Calculated properties

At the HISS level, the O interstitial near the amorphous HfO₂/monolayer WS₂ interface (0.1 Å into the monolayer WS2 from interface 1, bonded to 1 S at charge 0, bonded to 1 H + 1 Hf at charge -2) (remark: one site in one model; a metastable level in HSE06; its depth differs with its charge; the same calculation in HSE06 missed its lab check) shows an ε(0/-1) − E_VBM (monolayer WS₂) of 2.12 eV.